Computed values

According to BEEF-vdW, orthorhombic Zr$_{2}$TiCo$_{2}$Si$_{3}$ (Cmc2$_{1}$) has a density of states within about 0.4 eV of the Fermi energy of 0.798 states/eV per atom.

According to rMS-RPBEl, r-TiAl$_{2}$ ((001) in-plane biaxial strain of +1.5%) has a density of states within about 0.4 eV of the Fermi energy of 0.439 states/eV per atom.

According to GGA-PBEsol, Nb6MoMn (Cmmm) has a density of states within about 0.4 eV of the Fermi energy of 0.881 states/eV per atom and a total energy with respect to the I4/mmm-ordered phase of -1.272 meV/atom.

According to r²SCAN, LiNi5 (R32) (no spin) has a density of states within about 0.4 eV of the Fermi energy of 1.863 states/eV per atom.

According to HSE, TiNbRh6In4 (Cmmm) has a density of states within about 0.4 eV of the Fermi energy of 0.391 states/eV per atom.

According to r²SCAN, monoclinic Pd$_{6}$PbSb (C2/m) (C2/m ordering) has a density of states within about 0.4 eV of the Fermi energy of 0.427 states/eV per atom and a total energy with respect to the P4/mmm-ordered phase of -0.304 meV/atom.

At the OFR2 level, tetragonal MgY$_{2}$Ag (I$\bar{4}$m2) shows a density of states within about 0.4 eV of the Fermi energy of 0.965 states/eV per atom.

According to HSE, rhombohedral Al$_{3}$Se$_{3}$S (R$\bar{3}$m) has a density of states within about 0.4 eV of the Fermi energy of 0.230 states/eV per atom.

According to r²SCAN, CaPdSn2 (Pnma) (remark: doubtful) has a density of states within about 0.4 eV of the Fermi energy of 0.363 states/eV per atom.

According to r2SCAN+rVV10, orthorhombic Fe$_{3}$PdPtNi$_{7}$ (Pmmm) has a density of states within about 0.4 eV of the Fermi energy of 0.651 states/eV per atom, a spin polarization near E$_{F}$ of -53.67 % and a largest local magnetic moment (spin contribution) of 3.321 Bohr magnetons.

According to GGA-PBEsol, ZnTi2O4 (Fd-3m) (+2% biaxial strain in the (111) plane) has a density of states within about 0.4 eV of the Fermi energy of 0.569 states/eV per atom, an E(ε) − E(0) of 5.756 meV/atom and a half-trace of the in-plane stress tensor (compression negative) of 4.642 GPa.

At the DFT-LDA level, monoclinic Nb$_{8}$Co$_{4}$SnSb$_{3}$ (Cm) ((100) in-plane biaxial strain of -3.6%) shows a density of states within about 0.4 eV of the Fermi energy of 0.899 states/eV per atom.